DFT results

Within GAM, Pb_Sn[0] (site 1 of 2) in lead metastannate [C2/c, monoclinic] (relative to the pure elements, supercell of 40 atoms) (remark: doubtful: it includes the strain energy of another functional's geometry) is found to have an energy of formation of 3.02 eV. Within GGA-PBEsol, the (100) FeCoPt surface [Imm2, orthorhombic] (6.6 Å slab) is found to have an average nearest-neighbour interatomic distance of 2.450 Å, a vertical distance between the film's topmost and bottommost nuclei of 5.172 Å and a shortest interatomic distance of 2.383 Å. Within optB88-vdW, Re_Mn in K2MnCl4Br2 [I4/mmm, tetragonal] (substituted fraction x = 1/4) is found to have a calculated maximum bandgap in the neighbourhood of the Fermi energy of 0.645 eV and a calculated E_gap (HOMO-LUMO) of 0.124 eV. the (010) Hf3Se4 surface [C2/m, monoclinic] (8.9 Å slab) was studied in GGA-PBEsol, where its calculated Eg equals 0.00 eV. Within TASK, the (100) GeSi2 surface [P2_1/m, monoclinic] (11.0 Å film with H-terminated surfaces) is found to have a calculated minimum direct energy gap of 1.695 eV. Ca_Hf in Hf2Ge [I4/mcm, tetragonal] (substituted fraction x = 1/16) was studied in MS0 (remark: doubtful: it includes the strain energy of another functional's geometry), where its substitution energy E_sub equals 2.31 eV. Within HSE, the (11-20) Ca2LaBiO6 surface [R-3, rhombohedral] (12.0 Å slab) is found to have an IP of 6.53 eV. Within PET-OMAD-S (machine-learned potential), MgAg2TiS4 [I-4, tetragonal] is found to have a bulk modulus B of 63 GPa. Within rVV10, WVS3Se [P3m1, trigonal] is found to have a N(E) within ~0.4 eV of EF of 0.272 states/eV per atom, a spin polarization near the Fermi level of -33.45 % and a largest on-site spin moment of 0.796 μB. Within LDA, the (110) Y2CuGa surface [P4/mmm, tetragonal] (4.9 Å slab) is found to have a N(E) within ~0.2 eV of EF of 1.200 states/eV per atom. Within optB88-vdW, the (001) CsAuSe2S surface [C2/c, monoclinic] (7.0 Å slab) (remark: doubtful: it includes the strain energy of another functional's geometry) is found to have a surface energy per unit area of 0.22 J m⁻². Hf3SnO8 [P2, monoclinic] was studied in TPSS (remark: doubtful), where its hole effective mass mh* harmonically averaged over directions equals 2.233 m_0. Within r²SCAN+D3(BJ), V_Nb[0] in Zr3Nb2Ge3 [P6_3/mcm, hexagonal] (supercell of 32 atoms) is found to have a N(E) within ~0.4 eV of EF of 0.512 states/eV per atom. Within HSE06+D3(BJ), Ta substituting for V in 1T-VTe2 [P-3m1] (1 in 9) is found to have a N(E) within ~0.4 eV of EF of 0.305 states/eV per atom, a spin polarization near the Fermi level of 27.65 % and a largest on-site spin moment of 1.894 μB. the (010) VPd5 surface [Cmmm, orthorhombic] (22.8 Å slab) was studied in HISS, where its calculated Eg equals 0.00 eV. Within r²SCAN, As_Te (site 1 of 4) in Cd7Se3Te4 [R3m, rhombohedral] (substituted fraction x = 1/12) is found to have a calculated E_gap (HOMO-LUMO) of 0.000 eV. Fe2Pd5 [C2/c, monoclinic] was studied in PET-OMat-S (machine-learned potential), where its bulk modulus B equals 145 GPa. The (100) surface of Mg2C3 [Pnnm] (13.2 Å film) was studied in r²SCAN, where its IP equals 4.87 eV. Within TM, the (001) V2MnPd6 surface [C2/m, monoclinic] (7.7 Å slab) is found to have a net spin moment of 0.83 μB/atom. Nb3WCN3 [P3m1, trigonal] was studied in MACE-MPA-0 (machine-learned potential), where its bulk modulus B equals 357 GPa. Within r²SCAN, Sc_Ti in rocksalt titanium nitride (with 3.7% scandium) is found to have a N(E) within ~0.4 eV of EF of 0.397 states/eV per atom. V_La[0] (site 2 of 2) in La6P5S [C2/m, monoclinic] (relative to the pure elements, supercell of 36 atoms) was studied in HSE (remark: doubtful: it includes the strain energy of another functional's geometry), where its energy of formation equals 5.80 eV. Within r²SCAN, the (11-20) MoRu4Co surface [P-6m2, hexagonal] (4.0 Å slab) is found to have a net spin moment of 0.60 μB/atom. Within HSE, Bi_Te in ordered WSe1.5Te0.5 [Pmm2, orthorhombic] (substituted fraction x = 1/4) (remark: doubtful: a hybrid seldom loses a moment, so this one has probably kept a false state from its start) is found to have a calculated maximum bandgap in the neighbourhood of the Fermi energy of 0.850 eV, a calculated E_gap (HOMO-LUMO) of 0.000 eV, a net magnetic moment of the simulation cell (spin only) of 0.000 μB and a largest on-site spin moment of 0.000 μB.